## restructured bare (0001)-oriented beta-Si3N4 surface after exchanging 2.0 × 10¹⁴ N atoms/cm² for 3 Cl apiece, in-plane supercell area: 1.50 nm2
r²SCAN+rVV10 results
remark: a rebuilt layer, which a real surface needn't reach; from a provisional projection
initial-state average ICOHP of the back bonds to N left unbroken, for surface Si that gains 1 added Cl neighbors: -7.50 eV
mean ICOHP of remaining silicon–nitrogen back bonds after the modification at surface Si attached to 1 added Cl: -7.94 eV

## initially bare cubic TaN(100), after adsorbing 10.4 O per nm², 0.77 nm² cell
r²SCAN+rVV10 results
remark: a rebuilt layer, which a real surface needn't reach; from a provisional projection; r2SCAN+rVV10's magnetism here may be an artefact; the slab may be too thin; the starting surface has a lower form
average ICOHP per intact Ta–N backbond prior to modification, for raised surface Ta coordinated to 3 added O: -3.90 eV
average ICOHP of the intact Ta–N back bonds after modification for a lifted surface Ta atom bonded to 3 added O: -4.01 eV